formula; space group; system; method; remark; result
Sn6GeSi3; R3m; +3% (0001) biaxial strain; PET-OMAD-S (machine-learned potential); -; "E(ε) − E(0) 13.97 meV per atom; average in-plane normal stress (+ tensile, − compressive) 2.526 GPa"
Si2GeSn; P2/m; +0.5% (010) biaxial strain; DFT-PBEsol; -; "E(ε) − E(0) 0.497 meV per atom; average in-plane normal stress (+ tensile, − compressive) 0.666 GPa"
hafnium oxysulfide; P213; ε_[001] = +1.5%, uniaxial; PET-OMat-S (machine-learned potential); -; "E(ε) − E(0) 1.518 meV per atom; σ_uniaxial (tensile > 0) 2.110 GPa"
Ga6As3P2Sb; Cm; uniaxially strained by +3% along [001], zero transverse strain; DFT-PBEsol; -; "E(ε) − E(0) 7.861 meV per atom; σ_uniaxial (tensile > 0) 3.726 GPa"
Hg3Zn5S6Se2; P3m1; +1.6% biaxial strain in the (0001) plane; optPBE-vdW; -; "E(ε) − E(0) 3.202 meV per atom; average in-plane normal stress (+ tensile, − compressive) 1.419 GPa"
ZnHg5Se5Te; P3; +3% (0001) biaxial strain; PET-MAD-S 1.6 (machine-learned potential); -; "E(ε) − E(0) 13.09 meV per atom; average in-plane normal stress (+ tensile, − compressive) 2.315 GPa"
beta-vanadium pentoxide; P21/m; ε_[010] = +3%, uniaxial; MACE-MPA-0+D3(BJ) (machine-learned potential); -; "E(ε) − E(0) 5.639 meV per atom; σ_uniaxial (tensile > 0) 5.205 GPa"
Cu3Pt; Pmm2; ε_[010] = -2%, uniaxial; MEAM (force field); doubtful: it relaxed to a cell whose proportions differ from the given one's by over 8%; "E(ε) − E(0) 2.766 meV per atom; σ_uniaxial (tensile > 0) -3.438 GPa"
Ga3InN4; R3m; +1.5% [0001]/[1-100] shear strain; PET-OMat-S+D3(BJ) (machine-learned potential); -; "E(ε) − E(0) 0.669 meV per atom; σ_shear 1.139 GPa"
NaNbO3; P4mm; +5.4% shear strain between [001] and [110]; DFT (LDA); -; "E(ε) − E(0) 5.745 meV per atom; σ_shear 3.102 GPa"
nickel tungstate; P2/c; ε_[010] = +3%, uniaxial; PET-OMat-S (machine-learned potential); -; "E(ε) − E(0) 5.233 meV per atom; σ_uniaxial (tensile > 0) 4.899 GPa"
W5MoNb; Cm; +1.5% (001) biaxial strain; MACE-MPA-0 (machine-learned potential); -; "E(ε) − E(0) 10.65 meV per atom; average in-plane normal stress (+ tensile, − compressive) 6.880 GPa"